First-principles data

## α-GaN, S-vacancy pair (S(N)–V(Ga)), charge -1, spin 1/2, about C1 symmetry, nucleus: Ga with 4 N at 1.93 to 1.95 Å, 1.93 Å from the atom with the most spin
PBEsol on HSE06 geometries results
nuclear quadrupole coupling constant (NQCC) of gallium-69: 10.6 MHz
N↑ − N↓ in the atom's Voronoi cell: -0.002 electrons